First-principles data

[DFT-PBE] LuSc5Ta2O14 (space group C2, No. 5) (remark: doubtful): effective mass of electrons = 2.29 m_e
[DFT-PBEsol] krutaite (copper diselenide), (001) surface plane, d_slab = 6.1 Å: work function φ = 5.25 eV
[DFT-PBE] (11-20) ordered GaP0.5As0.5 surface (space group P3m1, No. 156), d_slab = 3.9 Å: ionization energy = 5.65 eV
[DFT-PBE] NbO2 (niobium dioxide) (space group I41/a, No. 88), (110) surface plane, d_slab = 3.4 Å: work function φ = 5.21 eV